Simulation summary

Crystal  Symmetry  Functional  Theoretical band gap [eV]
AlAsO4  P3121, no. 152  HSE06  6.32
Ga4HgAs4S  I-4, no. 82  HSE06  0.89
Ba8Ge7O20(CO4)  P1  HSE06  5.00
GdNa2KI6  R3, no. 146  HSE06  4.21
AlGa4Co  I4/mcm, no. 140  r2SCAN  0.00
Al2InAu6  C2/c, no. 15  r2SCAN+rVV10  0.00
Al8In3FeSb12  P1, no. 1  r2SCAN+rVV10  0.50
ferberite (FeWO4)  P2/c  HSE06  1.97